Calculated properties

zinc-blende AlP, boron-for-phosphorus substitution, charge state 0, 2 unpaired spins, defect concentration 1e20 cm⁻³ by PBEsol (partly with r²SCAN force constants) + T-matrix and Boltzmann transport (remark: the same calculation in r2SCAN missed its lab check; leaves out scattering by the defect's spin or reorientation; rough, as its electronic state depends on the k-points) => reduction in lattice thermal conductivity at room temperature 58 %, Δ(1/κ) at room temperature 17 m K/kW
β-Si3N4(0001) with 6.0 NH2 and 6.0 NH per nm², W atom (in C8H20N3W; bonded to 3 N, and to N of the surface) of the adsorbed product of the step N-W(NtBu)2(NMe2)* + NH3 → N-W(NtBu)2(NH2)* + HNMe2 (earlier: W(NtBu)2(NMe2)2 binds at N-H and loses NMe2 as HNMe2), coverage 0.67 per nm² by PBEsol ΔSCF on r²SCAN+rVV10 geometries (remark: its lab check passed, but had no case like this; its calibration, in a metal, may not carry over; the product may have lower forms; less sure for a transition metal in a compound) => W 4f7/2 binding energy (referenced to the vacuum level of the adsorbate-free surface, calibrated to one measured line) 37.17 eV
HI* → H* + I* on CO-precovered Ru(0001) (9.8 CO/nm²), lateral cell area: 1.02 nm² by harmonic transition-state theory on optB88-vdW//rev-vdW-DF2 (remark: the same calculation in rev-vdW-DF2 missed its lab check on clean surfaces' barriers; the saddle is mainly another motion than the bond's breaking) => lg(k_fwd/s⁻¹) at 200 °C 12.5, lg(k_fwd/s⁻¹) at 300 °C 12.6, lg(k_fwd/s⁻¹) at 400 °C 12.6, log10 of the site-normalized backward rate constant in s⁻¹ at unit coverages, 300 °C -1.3
m-HfO2, hydrogen interstitial next to a niobium-for-hafnium substitution, net magnetization 0 μB (q = +2), 1 μB (q = +1), metastable geometry for q = +1 by DD-r²SCAN (remark: the pair isn't bound at some charges; the host also self-traps holes; such values missed their lab check) => vertical luminescence energy for valence-band hole capture, initial defect charge +1 2.97 eV, vertical absorption energy for exciting a valence band electron to the defect at charge +2 4.90 eV
gas-phase ion-pair formation e⁻ + BMe3(SMe2) → BMe2(SMe2)⁺ + CH3⁻ + e⁻ by PBE0-D3(BJ)//ωB97X-D3(BJ) (remark: not checked against measurements) => 0 K thermochemical threshold energy 8.65 eV
ZrSiO4 [I41/amd], hydrogen interstitial next to a missing zirconium atom, charge -1, atom: O with 1 O at 1.49 Å, 1 Si at 1.71 Å and 1 Zr at 2.39 Å, 2.3 Å from the defect by r²SCAN ΔSCF (remark: such values missed their lab check; less sure, as charge may have moved towards the hole) => ΔE_B(O 1s) relative to the perfect crystal 2.11 eV, final-state contribution to the O 1s core-level shift relative to the perfect crystal -0.17 eV
non-crystalline In-Zn oxide of metal composition In:Zn = 2:1, O atom (neighbours In at 2.09 Å (which has 6 O), In at 2.14 Å (5 O), In at 2.22 Å (5 O); 2.62 Å from the defect) at interstitial H (charge -1; as H on metal; nearest metals Zn at 1.7 Å, In at 2.0 Å, Zn at 2.5 Å, In at 3.1 Å and In at 3.3 Å) by HSE06 on r²SCAN geometries (remark: such values missed their lab check; a learned potential made the glass; usually not the lowest form at this charge; includes a lasting rearrangement of the glass) => ¹⁷O quadrupole coupling C_Q (eQV_zz/h) 4.45 MHz, η (EFG) 0.26
As dangling bond with mixed Al/Ga/In back bonds (one of each) near the As-terminated In0.5Ga0.5As(001)/Al2O3 interface, 1.0 Å into the In0.5Ga0.5As from interface 2, the lower As-terminated (001) face of In0.5Ga0.5As against Al2O3, total charge 0, reaction: As-H + NH3 → As-NH2 + H2 by HSE06 (remark: one path at one site in one model; an end point may not be fully relaxed; more than one step, with one saddle converged; the path dips below its end; not checked against measurements) => activation energy for the reverse reaction, E_a,r 0.83 eV
Ru substituting for Cu at the (211) twin boundary in θ-CuAl2, 1.36 solute atoms per nm² by r²SCAN (remark: not checked against measurements; may include another fault beside the boundary) => segregation energy relative to the equivalent site in bulk CuAl2 (negative if bound), most stable site -0.36 eV
first intermediate in the aqueous cleavage of the Si-Si bond of SiF2-Si on an edge of a ten-atom cage cut from silicon and capped with H, as on a (100) face (a cluster model of silicon) by HF with H3O⁺, 3 further explicit waters, etchant at 1 mol/L, its parts already together, associative path; at this point: adduct by ωB97M-V/SMD//B3LYP-D4 => WBI of the Si–Si bond to the leaving group 0.91, IAO-derived charge of the silicon center 1.20 e, IAO atomic charge on the departing Si atom -0.04 e
third saddle point on the path by which the HF2⁻ anion cleaves the Si–N bond of the silicon nitride model compound Si(NHSiH3)(OH)2-NHSiH3 in water, 3 further explicit waters, etchant at 1 mol/L, associative path; at this point: Si-N breaks by B3LYP-D4/C-PCM => internuclear distance of the scissile Si–N bond to the leaving group 2.547 Å, magnitude of the imaginary wavenumber 113 cm-1
Ru2Al3 [I4/mmm], vacancy-mediated vanadium diffusion, Ru sublattice, paired with V_Ru, rich limits at the elemental references or the onset of spontaneous vacancy formation, other compounds not considered by PBEsol on r²SCAN geometries (remark: the same calculation in r2SCAN missed its lab check; an upper bound; diffusion in real samples may be far faster) => activation energy of diffusion with equilibrium vacancies, Ru-rich 5.56 eV, activation energy of diffusion with equilibrium vacancies, Al-rich 3.89 eV
gaseous GeHBr, name: bromogermylene by G0W0@ωB97X-D3(BJ)//ωB97X-D3(BJ) => BE of occupied level 1 (levels counted from the highest, degeneracies grouped) 9.5 eV, BE of occupied level 2 (levels counted from the highest, degeneracies grouped) 11.1 eV, BE of occupied level 3 (levels counted from the highest, degeneracies grouped) 12.3 eV, BE of occupied level 4 (levels counted from the highest, degeneracies grouped) 17.2 eV
La2Si2O7 (amorphous), reaction La-O + NH3 → La-NH2 + H-O of one molecule with one La-O bond, typical site, 2.68 Å La–O bond between the attacked La (bonded to 7 O) and the leaving O (bonded to 1 Si and 3 La, at 88°, 102° and 105° to the bond), molecule absent by r²SCAN+rVV10 (remark: a learned potential made the glass) => q_Bader(attacked La) 2.19 e, AIM charge on the departing oxygen atom -1.54 e
the aqueous cleavage of the Ge-Si bond of GeH2F-SiH3 (a cluster model of SiGe) by OH⁻, 3 further explicit waters, etchant at 1 mol/L, associative path by PBE0-D3(BJ)/SMD//B3LYP-D4 (remark: this method missed its lab check; no saddle was found, so a constrained structure stands in for it) => ΔG‡(TS2) with respect to the separated reactants for Ge–Si bond scission at 25 °C 86.5 kJ mol⁻¹, Gibbs free energy of TS3 (Ge-O bond formation) relative to the separated reactants at 25 °C 81.7 kJ mol⁻¹
amorphous Ga-Zn oxide (Ga:Zn = 1:1), 11 O atoms (those within 4 Å of the defect) at an O vacancy (charge 0; the missing O was bonded to 2 Ga and 1 Zn; nearest metals Ga at 1.7 Å, Zn at 1.9 Å, Ga at 2.9 Å, Ga at 3.0 Å and Ga at 3.6 Å) by r²SCAN (remark: not checked against measurements; a learned potential made the glass; includes a lasting rearrangement of the glass) => average defect-induced change in the initial-state O 1s binding energy of the same atoms 0.11 eV
surface step AlH3(N(CH3)3)* → H* + AlH2(N(CH3)3)* on Cl-precovered Ir(111) (6.8 Cl per nm²), lateral cell area: 1.03 nm² by r²SCAN+rVV10//rev-vdW-DF2 (remark: the same calculation in rev-vdW-DF2 missed its lab check on clean surfaces' barriers; an adsorbed state may be short-lived; it may split as it lands; the saddle has no imaginary mode on a rigid slab) => transition-state energy relative to the adsorbed reactant 0.26 eV
C on Si's site near the interface of nitrided SiO2 on the polar faces of 4H-SiC, depth 1.9 Å in a-SiO2 from interface 2, C-face 4H-SiC(000-1)/nitrided SiO2, site bound to 4 O by HSE06 (remark: one site in one model; includes a wider rearrangement of the stack; its rebonding leaves an atom further out short of a bond; involves a charge that breaks a bond of the interface's own; not converged with the cell's size; this method missed its lab check) => (-1/-2) charge transition level above the VBM of amorphous SiO2 4.50 eV, separation between the amorphous SiO2 conduction-band edge and the -1/-2 trap level, E_C − E_t 2.97 eV
GaAl7N8 [Cm], interstitial Mg, an ordered alloy by HSE06 (remark: a lower state may be missing; a charge may not be stable; the carriers may be the host's own; a further charge may be stable; this method missed its lab check) => lowest stable defect charge state 0.00 e
SiH3N(CH3)2 adsorbed on Ru/Si-terminated CsCl-type RuSi(110) precovered with 14.4 Si per nm², lateral cell area: 0.97 nm² by optB88-vdW//rev-vdW-DF2 (remark: the same calculation in rev-vdW-DF2 missed its lab check on clean surfaces) => adsorption energy E_ads (negative = bound) -0.74 eV
Ti2AlC [P63/mmc], germanium-for-aluminum substitution by r²SCAN => partial charge on germanium from Bader analysis -1.38 e, μ(Ge) 0 μB, relaxation volume -2.4 Å^3, shortest germanium-titanium distance 2.86 Å, shortest germanium-aluminum distance 3.11 Å
the aqueous cleavage of the Si-Cl bond of Si(SiH3)3-Cl (a cluster model of silicon after a halogen's etch) by HF2⁻, 4 further explicit waters, etchant at 1 mol/L, associative path by LC-ωPBE-D3(BJ)/SMD//B3LYP-D4 (remark: this method missed its lab check; the change with temperature is unreliable; rough, as its top isn't a saddle) => log10 k (Eyring, per bond, k in s⁻¹, 80 °C, 1 M etchant) 7.1
the reaction WOCl4* → WCl4* + O* on Si-terminated tetragonal WSi2(112) precovered with 18.5 W per nm², 1.24 nm² cell by RPBE//rev-vdW-DF2 (remark: the barrier may be far too high, as the path may not begin at the reactant's lowest pose; the saddle has no imaginary mode on a rigid slab; the layer is metastable; further bonds break past the saddle) => E_TS relative to the gas-phase reactant -4.85 eV
clean InP(110), etch step *In + *PH2 + HF(g) → *In-F + PH3(g) (HF turning PH2 into PH3; once the site has reacted with 2 HF), 1.47 nm² slab model by RPBE//r²SCAN+rVV10 (remark: not checked against measurements; a higher saddle may lie on the way; the saddle covers only a later part of the step) => activation barrier relative to the adsorbed reactants 0.58 eV, E(TS) − E(separated reactants) 0.16 eV